Computed values

Hf<sub>0.5</sub>Zr<sub>0.5</sub>O<sub>2</sub> in the tetragonal P42/nmc structure with Ba replacing 6.25% of the cations, charge-balanced by vacancies on 3.12% of the O sites, lattice-matched to the polar phase's (001) plane under 0% biaxial strain, own minimum-energy orientation, cation disorder from a single Hf<sub>15</sub>Zr<sub>15</sub>Ba<sub>2</sub>O<sub>62</sub> SQS by r²SCAN+rVV10 (remark: the tetragonal cell is distorted, and is tetragonal only on average) -> ⟨Z*⟩ of Ba 2.84 e, ⟨Z*⟩ of Hf 5.22 e, ⟨Z*⟩ of Zr 5.31 e, ⟨Z*⟩ of O -2.64 e